[r²SCAN+rVV10] 5-layer stack of WSe2 in AbA BcB CaC AcA BaB stacking, sites lettered from the bottom, anions in capitals (remark: not checked against measurements): site-averaged electrostatic potential difference φ_2 − φ_1 (layers indexed bottom to top) = -40.2 mV, transferred electron density Δn from layer 1 (lower) to layer 2 (upper) = 1.34 ×10¹² cm⁻², site-averaged electrostatic potential difference φ_3 − φ_2 (layers indexed bottom to top) = -48.1 mV, transferred electron density Δn from layer 2 (lower) to layer 3 (upper) = 1.44 ×10¹² cm⁻², site-averaged electrostatic potential difference φ_4 − φ_3 (layers indexed bottom to top) = -0.3 mV, transferred electron density Δn from layer 3 (lower) to layer 4 (upper) = 0.00 ×10¹² cm⁻²
[DD-PBE0] an O vacancy holding one H in amorphous In-Ga oxide (In:Ga = 1:5), mean over sites (remark: a learned potential made the glass; not checked against measurements; some of its traps are shallow in r2SCAN, and may ionise in a larger cell): transition level ε(+1/-1) measured down from the CBM = 0.13 eV, CTL (+1/-1) depth from the CBM, including any downhill hop at each charge = 0.03 eV
[LAK on r²SCAN geometries] amorphous InGaZnO₄, O atom (neighbours Ga at 1.89 Å (which has 4 O), In at 2.05 Å (5 O), In at 2.22 Å (5 O); 1.94 Å from the defect) at an O vacancy holding one H (charge -1; as H on metal; the missing O was bonded to 2 In and 1 Ga; nearest metals Ga at 2.1 Å, Ga at 2.3 Å, In at 2.6 Å, In at 2.8 Å and In at 3.5 Å) (remark: such values missed their lab check; a learned potential made the glass; it may ionize in a larger cell; metals trap two of the electrons, and in HSE06 such forms are almost never as stable as charge +1): ¹⁷O quadrupole coupling C_Q (eQV_zz/h) = 4.41 MHz, electric field gradient asymmetry parameter = 0.29
[r2SCAN meta-GGA] Cl interstitial in amorphous In-Zn-O (In:Zn = 1:1), charge -1, as a chloride ion, with Cl bonded to Zn at 2.51 Å, In at 2.58 Å, Zn at 2.70 Å, In at 2.80 Å, In at 2.89 Å (remark: a learned potential made the glass): highest defect-mode frequency in the harmonic, fixed-host approximation = 267 cm-1, Bader effective charge of that Cl = -0.69 e
[RPBE] BH₃ on a (2×2)-O overlayer at fcc hollows on Ir(111), θ_O = 1/4 ML, coverage 0.98 per nm², intact (remark: not checked against measurements; counts from the monomer, though the vapour can be largely dimers; at best metastable, as a reacted form is lower in r2SCAN+rVV10): electronic adsorption energy ΔE_ads, exothermic negative = -1.13 eV
[r²SCAN+rVV10//rev-vdW-DF2] adlayer of RuCp on Ru(10-11), 0.93 nm² cell (remark: not checked against measurements): average formation energy per adsorbate at a coverage of 1.1 nm⁻², relative to bulk Ru and gas-phase CH₄ and H₂ = 4.79 eV, average formation energy per adsorbate at a coverage of 2.2 nm⁻², relative to bulk Ru and gas-phase CH₄ and H₂ = 4.86 eV, average formation energy per adsorbate at a coverage of 3.2 nm⁻², relative to bulk Ru and gas-phase CH₄ and H₂ = 4.93 eV, average formation energy per adsorbate at a coverage of 4.3 nm⁻², relative to bulk Ru and gas-phase CH₄ and H₂ = 5.50 eV
[DFT-LDA] Hf₀.₅Zr₀.₅O₂ in the monoclinic P21/c phase with cation-site fractions of 12.5% Al and 6.25% Si and a compensating O-site vacancy fraction of 3.12%, stress-free, one quasi-random Hf13Zr13Al4Si2O62 cell (remark: not checked against measurements): orientationally averaged ε∞ = 4.75
[optB88-vdW//rev-vdW-DF2] the reaction MoCl4* + Si* → MoCl3* + SiCl* on Mo(110) precovered with 10.7 Si per nm², 1.12 nm² cell (remark: the same calculation in rev-vdW-DF2 missed its lab check on clean surfaces' barriers; an adsorbed state may be short-lived; the saddle has no imaginary mode on a rigid slab; the surface itself rearranges; a lower minimum lies just before the saddle): transition-state energy relative to the separately adsorbed reactants = 0.21 eV